Calculated properties

PtRhScMg [F-43m, No. 216]; PET-MAD-S 1.6 (machine-learned potential); average volume per atom: 15.9 Å³ per atom
Ga2Al4As3Bi3 [P3m1, No. 156]; PET-OMat-S (machine-learned potential); bulk elastic modulus: 46 GPa
CaZnAs [C2/m]; HSE; bulk elastic modulus: 53 GPa
InPd2Sr [Pmma, No. 51]; r²SCAN; d_max from Pd to its first coordination shell: 3.441 Å